DFT results

| Formula | Symmetry | Case | Method | Remark | Core-level F 1s binding-energy shift (relative to F on O's site at charge +1) [eV] |
|---|---|---|---|---|---|
| HfSiO4 | I41/amd | F–H complex (F_O–H_i), charge 0, atom: F with 1 Si at 2.10 Å, 2 Hf at 2.17 to 2.25 Å and 6 O at 2.35 to 2.72 Å, part of the defect | PBEsol ΔSCF on r2SCAN geometries | such values missed their lab check, which had only other elements | -2.92 |